According to DFT (r2SCAN), PdBO₂ in R-3m has a formation enthalpy of -1.0 eV per atom.
According to DFT (r2SCAN), CaIr₂Ge₂ in I4/mmm has a formation enthalpy of -0.7 eV per atom.
At the DFT (PBEsol) level, Ba₂YBiO₆ in R-3 shows a formation enthalpy of -2.5 eV per atom.
According to r2SCAN+rVV10, Pb₃(CN₂)S₂ in C2/m has a formation enthalpy of -0.2 eV per atom.